Task: estimate the HSE06 on r2SCAN+rVV10 geometries result for an unsupported 2-cation-layer Hf<sub>0.5</sub>Zr<sub>0.5</sub>O<sub>2</sub> (-111) slab cleaved from the monoclinic P21/c phase (lateral cell dimensions optimized, areas counted as cut, Hf and Zr on alternating atomic planes, nothing adsorbed) (remark: not checked against measurements).
Answer: surface energy per unit area (mean of both faces) 0.98 J m-2, ΔE vs. bulk monoclinic (P21/c) 670.3 meV per cation and magnitude of the vacuum potential step across the slab 0.13 eV

Q: What does r2SCAN+rVV10 give for a free-standing (-101) film of 8 cation layers cut from monoclinic (P21/c) ZrO2 (with 1 HF taken up on each face per 35 Å² cell) (remark: not checked against measurements)?
A: The surface energy per unit area (mean of both faces, relative to the crystal and free HF at 0 K) is 0.57 J m-2, the relative energy ΔE taking the bulk m-phase (P21/c) and isolated HF at 0 K as zero is 156.1 meV per cation and the mean HF uptake energy per molecule, relative to the adsorbate-free film (negative if downhill) is -2.404 eV.

Task: estimate the r2SCAN on r2SCAN+rVV10 geometries result for a free-standing (100) film of 6 cation layers cut from monoclinic (P21/c) HfO2 (in-plane lattice relaxed, with areas as cut, bare) (remark: not checked against measurements).
Answer: surface energy per unit area (mean of both faces) 1.96 J m-2, ΔE vs. bulk monoclinic (P21/c) 555.2 meV per cation and magnitude of the vacuum potential step across the slab 0.00 eV